Simulation summary

1. a-In-Ga-O (cation ratio In:Ga = 1:1), O atom (bonded to 2 In and 2 Ga; 2.87 Å from the defect) at an O vacancy with one H 2.6 Å away (charge -1; as H on metal; the missing O was bonded to 2 In and 1 Ga; the metals nearest to the vacant site are Ga at 1.6 Å, In at 1.9 Å, In at 2.0 Å, Ga at 3.6 Å and In at 3.7 Å): r2SCAN (remark: such values missed their lab check; a learned potential made the glass; metals trap two of the electrons, and in HSE06 such forms are almost never as stable as charge +1) oxygen-17 quadrupolar coupling C_Q 3.53 MHz, EFG tensor asymmetry 0.33
2. bare RuO2(110), etch step CH3Cl(g) → CH3 (on 1 Ru) + Cl (on 1 Ru) (CH3Cl breaking its C-Cl bond), 1.18 nm² cell: rev-vdW-DF2//r2SCAN+rVV10 (remark: not checked against measurements; its electronic state is in doubt; r2SCAN+rVV10's magnetism here may be an artefact) adsorption energy before reaction (negative if bound) -1.00 eV, reaction energy referenced to the separated reactants -0.89 eV